[DFT-r2SCAN] orthorhombic AmF11Zr2 [Ibam]: energy of formation = -4.03 eV/atom